DFT results

We ran AM05 on barium cuprate (space group Cmmm) and found that its D(E) averaged from about 0.4 eV below to about 0.4 eV above EF is 0.350 states/eV per atom.
We ran HSE on ordered YAs0.25Sb0.75 (space group Cmmm) and found that its D(E) averaged from about 0.4 eV below to about 0.4 eV above EF is 0.096 states/eV per atom.
We ran HISS on rock-salt AlP (space group Fm-3m) (remark: doubtful) and found that its D(E) averaged from about 0.4 eV below to about 0.4 eV above EF is 0.194 states/eV per atom.
We ran optB88-vdW+SOC on Hf2TaVS4Se4 (space group C2/m) and found that its D(E) averaged from about 0.4 eV below to about 0.4 eV above EF is 0.404 states/eV per atom, its max. atomic spin moment ms is 1.620 μ_B and its maximum absolute local orbital moment is 0.032 μ_B.
When ordered SnSe1.25Te0.75 (space group P3m1) is calculated with BEEF-vdW (remark: doubtful), the D(E) averaged from about 0.4 eV below to about 0.4 eV above EF is 0.600 states/eV per atom.
When Nb8NiRu3 (space group C2/m) is calculated with SG4, the D(E) averaged from about 0.4 eV below to about 0.4 eV above EF is 0.978 states/eV per atom.
When SnSi4Ge3C2 (space group Imm2) is calculated with HISS, the D(E) averaged from about 0.4 eV below to about 0.4 eV above EF is 0.093 states/eV per atom and the ΔE_mix vs. Imm2 SnSi4Ge5 and Imm2 SnSi4C5 is 331.4 meV/atom.
We ran r2SCAN+rVV10 on Ta2VCo3 (space group R-3m) and found that its D(E) averaged from about 0.4 eV below to about 0.4 eV above EF is 1.006 states/eV per atom.
When As4Se3O4 (space group Amm2) is calculated with optB86b-vdW, the D(E) averaged from about 0.4 eV below to about 0.4 eV above EF is 0.090 states/eV per atom.
We ran rMS-RPBEl on MgMoSe4 (space group C2/c) ((010) biaxial strain, ε = -1.5%) and found that its D(E) averaged from about 0.4 eV below to about 0.4 eV above EF is 0.394 states/eV per atom.
We ran LDA on Sc3SiC (space group Pm-3m) and found that its D(E) averaged from about 0.4 eV below to about 0.4 eV above EF is 0.420 states/eV per atom.
We ran r²SCAN on Sr2Pt3Cu (space group R-3m) and found that its D(E) averaged from about 0.4 eV below to about 0.4 eV above EF is 0.428 states/eV per atom and its highest zone-center phonon frequency of the computed cell is 194.9 cm-1.
We ran GGA-PBEsol on NbCuZn2 (space group Cmmm) and found that its D(E) averaged from about 0.4 eV below to about 0.4 eV above EF is 0.404 states/eV per atom.
We ran LDA on Sr2IrPtN2 (space group Pmmm) and found that its D(E) averaged from about 0.4 eV below to about 0.4 eV above EF is 0.296 states/eV per atom.
When Cu2VTe3S (space group Cm) is calculated with rVV10, the D(E) averaged from about 0.4 eV below to about 0.4 eV above EF is 0.520 states/eV per atom, the highest zone-center phonon frequency of the computed cell is 433.9 cm-1 and the ΔE_mix vs. P-42m Cu2VS4 and P-42m Cu2VTe4 is -14.40 meV/atom.
When Y2CSe (space group R-3m) is calculated with rev-vdW-DF2, the D(E) averaged from about 0.4 eV below to about 0.4 eV above EF is 0.120 states/eV per atom.